Bi3Li12Sb in #221 by PBEsol+D3(BJ) (remark: doubtful: it includes the strain energy of another functional's geometry) → energy of mixing ΔE_mix (reference states: Li3Sb and Li3Bi, both in space group Fm-3m) -0.090 meV per atom
BiLi6Sb in #123 by DFT (r2SCAN) → energy of mixing ΔE_mix (reference states: Li3Sb and Li3Bi, both in space group Fm-3m) 0.982 meV per atom